Compound; Space group; Functional; Remark; net magnetization [Bohr magnetons per atom]
YCCl; C2/m, no. 12; r2SCAN+rVV10; -; 0.00
TcPt₃B; P3m1, no. 156; r2SCAN; -; 0.00
CoNiP; Pnma; LDA; -; 0.00
AcUO4; C2/m; r2SCAN; the magnetic order is undecided; 0.17
CsBa₃(N₃)Te₃; P2/m, no. 10; r2SCAN; -; 0.00
ThRu3C; Pm-3m; r2SCAN; -; 0.00
CsIrPtSb₂; I4̄m2, no. 119; r2SCAN+rVV10; -; 0.00
Ba₂RhIr₃; R3̄m, no. 166; r2SCAN; -; 0.07
HfNiGa2; I4mm; r2SCAN; -; 0.00
ScAlCO; P6₃mc, no. 186; r2SCAN; -; 0.00
CaLa₂S₃F₂; I4/mmm, no. 139; r2SCAN; -; 0.00
RbNaPd4P4; Amm2; r2SCAN; -; 0.00